monoclinic Cu<sub>2</sub>CdGeS<sub>3</sub>Te in Cm | PBEsol | formation energy -0.3 eV per atom
tetragonal Mn<sub>2</sub>OSe in I-42d | PBEsol (remark: not the ground state) | formation energy -0.6 eV per atom
Mn2IrGe in P4/mmm | PET-OMat-S (machine-learned potential) | formation energy -0.2 eV per atom
MgZnGeSe2S2 in C2 | PBEsol+D3(BJ) | formation energy -0.7 eV per atom
TaRhCo4 in F-43m | HSE06 (remark: doubtful) | formation energy -0.2 eV per atom
orthorhombic V<sub>6</sub>Pd<sub>2</sub>CuAu in Amm2 | HSE06 | formation energy -0.2 eV per atom
cubic Zr<sub>6</sub>GaSi in Pm-3 | SG4 | formation energy -0.4 eV per atom
half-Heusler HfRhSb in F-43m | LDA | formation energy -1.0 eV per atom
tetragonal WPt<sub>4</sub> in I4/m | r2SCAN | formation energy -0.3 eV per atom
MoTaSnSe6 in P3m1 | r2SCAN+rVV10 | formation energy -0.5 eV per atom
trigonal Sc<sub>2</sub>HfRh<sub>2</sub> in P-3m1 | HSE06 | formation energy -0.9 eV per atom
tetragonal ordered CdS<sub>0.8</sub>Se<sub>0.2</sub> in I-4 | LDA | formation energy -0.6 eV per atom
W3N in P6322 | RPA@r2SCAN | formation energy 0.0 eV per atom
orthorhombic magnesium metavanadate (MgV<sub>2</sub>O<sub>6</sub>) in Amm2 | r2SCAN+D3(BJ) | formation energy -2.6 eV per atom [expt.: MgV2O6 (C2/m): formation enthalpy -2202 kJ/mol (298 K)]
tetragonal Fr<sub>3</sub>LuF<sub>6</sub> in I4/m | BEEF-vdW | formation energy -3.4 eV per atom
monoclinic Rb<sub>2</sub>SnF<sub>2</sub>Cl<sub>4</sub> in C2/m | PET-MAD-S 1.6 (machine-learned potential) | formation energy -2.2 eV per atom
monoclinic SbAsSSe<sub>2</sub> in C2/m | HSE06+D3(BJ) | formation energy -0.2 eV per atom
orthorhombic Ba<sub>3</sub>MgO<sub>4</sub> in Cmmm | MACE-MPA-0 (machine-learned potential) | formation energy -2.4 eV per atom
tetragonal WNi<sub>8</sub> in I4/mmm | PBEsol | formation energy -0.1 eV per atom
monoclinic Ca<sub>2</sub>ZnCd<sub>3</sub>Ga<sub>2</sub>Al<sub>2</sub> in C2 | r2SCAN+D3(BJ)-ATM (remark: doubtful: it includes the strain energy of another functional's geometry) | formation energy -0.3 eV per atom
orthorhombic Hf<sub>2</sub>SiGeO<sub>8</sub> in C222 | SevenNet-l3i5+D3(BJ) (machine-learned potential) | formation energy -2.7 eV per atom
orthorhombic Ba<sub>2</sub>S<sub>3</sub> in Cmc2<sub>1</sub> | PBEsol | formation energy -1.7 eV per atom
VRh2Ga in Fm-3m | MS-PBEl | formation energy -0.6 eV per atom
tetragonal Cd<sub>2</sub>Zr<sub>2</sub>Zn in I4/mmm | r2SCAN+rVV10 (remark: doubtful: it includes the strain energy of another functional's geometry) | formation energy -0.2 eV per atom